Calculated properties

Calculations on Zn-Hf co-doped wurtzite AlN with 16.7% Zn and 16.7% Hf on the cation sites ((0001) film, biaxial strain ε = -1%, one quasi-random cation arrangement in an Al32Zn8Hf8N48 cell) with r²SCAN+rVV10 (remark: not checked against measurements) yield an a-axis lattice constant of 3.181 Å and a c lattice parameter of 5.100 Å.
With DFT (r2SCAN), we obtain for zinc blende Al0.67Sc0.33N with Mg on 2.08% of the cation sites and O on 2.08% of the anion sites (stress-free, one quasi-random Al31Sc16MgN47O cell) (remark: not checked against measurements) an a-axis lattice constant of 4.542 Å.
Calculations on Sb-doped polar orthorhombic Hf0.5Zr0.5O2 (Pca2₁) with Sb on 6.25% of cation sites and charge-compensating vacancies on 1.56% of O sites (fully relaxed, single Hf15Zr15Sb2O63 SQS) with DFT-LDA (remark: not checked against measurements) yield an a-axis lattice constant of 5.222 Å, a unit-cell edge b of 5.005 Å and a c lattice parameter of 5.032 Å.
With DFT (PBEsol), we obtain for layered h-Al0.75Sc0.25N (constrained flat) with 12.5 cat.% Mg and charge-compensating nitrogen vacancies (4.17% of N sites) (fully relaxed, single Al30Sc12Mg6N46 SQS) (remark: not checked against measurements) an a-axis lattice constant of 3.440 Å and a c lattice parameter of 4.266 Å.
Calculations on Lu-substituted Al0.67Sc0.33N in the layered hexagonal phase, kept flat, with Lu at 12.5% cation-site occupancy (fully relaxed, single Al26Sc16Lu6N48 SQS) with DFT-LDA (remark: not checked against measurements) yield an a-axis lattice constant of 3.473 Å and a c lattice parameter of 4.332 Å.
Calculations on tetragonal Li2PdH2 (I4/mmm) with DFT (r2SCAN) yield a cell parameter a of 3.089 Å and a unit-cell parameter c of 10.268 Å.
With DFT (PBEsol), we obtain for layered hexagonal AlN (layers constrained to be planar) with 8.33% of all cations replaced by La, exclusively in alternate basal planes (Al44La4N48 periodic cell, no epitaxial constraint, relaxed lattice) (remark: not checked against measurements) an a-axis lattice constant of 3.414 Å and a c lattice parameter of 4.233 Å.
Calculations on Er-substituted GaN in the zinc blende structure, with an Er cation site fraction of 33.3% (fully relaxed, single Ga32Er16N48 SQS) with DFT (r2SCAN) (remark: not checked against measurements) yield an a-axis lattice constant of 4.732 Å.
With DFT (r2SCAN), we obtain for tetragonal Ca5Ag3 (I4/mcm) a cell parameter a of 7.954 Å and a unit-cell parameter c of 14.950 Å. In experiments on it, a = 8.039, c = 15.011 Å (tetragonal).
Calculations on perovskite SrTiO3 with 1 Sc for Ti and 1 interstitial H in 8 formula units (lowest arrangement found, stress-free, space group P1, pseudocubic axes a ≤ b ≤ c) with DFT (PBEsol) (remark: not checked against measurements; its symmetry isn't settled) yield an a-axis lattice constant of 3.885 Å, a cell parameter along the b axis of 3.918 Å, a unit cell parameter c of 3.964 Å, a V/Z of 60.34 Å³, a mean angle subtended at a shared anion by adjacent octahedral cations of 168.6 degrees and a largest cell-angle deviation Δθ_max from 90° of 0.2 degrees.
Calculations on w-BeO:Mg with Mg at 8.33% of cation sites (fully relaxed, single Be44Mg4O48 SQS) with r²SCAN+rVV10 (remark: not checked against measurements) yield an a-axis lattice constant of 2.741 Å and a c lattice parameter of 4.413 Å.
Calculations on B-substituted GaN in the layered hexagonal phase, kept flat, with B at 4.17% cation-site occupancy (εxx = εyy = -3% referred to the wurtzite phase's (0001) plane, one SQS realization, Ga46B2N48) with DFT (r2SCAN) (remark: not checked against measurements) yield an a-axis lattice constant of 3.063 Å and a c lattice parameter of 6.021 Å.
With r²SCAN+rVV10, we obtain for Ruddlesden-Popper Sr2ZrO4 ((001) film at 0% biaxial strain, space group P42/ncm, the ideal Ruddlesden-Popper cell's axes a ≤ b) (remark: not checked against measurements) an a-axis lattice constant of 4.140 Å, a cell parameter along the b axis of 4.140 Å, a unit cell parameter c of 12.509 Å, a V/Z of 107.20 Å³ and a mean angle subtended at a shared anion by adjacent octahedral cations of 170.0 degrees.
With r²SCAN+rVV10, we obtain for w-ZnO:Mg with Mg at 66.7% of cation sites ((0001) film, biaxial strain ε = +2%, one quasi-random cation arrangement in a Mg32Zn16O48 cell) (remark: not checked against measurements) an a-axis lattice constant of 3.322 Å and a c lattice parameter of 4.939 Å.
Calculations on anatase TiO2 with 4 Te for Ti in 8 formula units (one quasi-random cell, stress-free, space group P1, the ideal anatase cell's axes a ≤ b) with r²SCAN+rVV10 (remark: not checked against measurements; the anatase cell is partly reconstructed; functionals give different forms of the anatase cell) yield an a-axis lattice constant of 3.632 Å, a cell parameter along the b axis of 3.938 Å, a unit cell parameter c of 11.572 Å, a V/Z of 40.89 Å³ and a largest cell-angle deviation Δθ_max from 90° of 7.9 degrees.
With DFT-LDA, we obtain for anatase TiO2:Lu,F (1 Lu replacing Ti, 1 F replacing O, 8-formula-unit cell) (lowest arrangement found, stress-free, space group Cmm2, the ideal anatase cell's axes a ≤ b) (remark: not checked against measurements) an a-axis lattice constant of 3.748 Å, a cell parameter along the b axis of 3.790 Å, a unit cell parameter c of 9.804 Å and a V/Z of 34.81 Å³.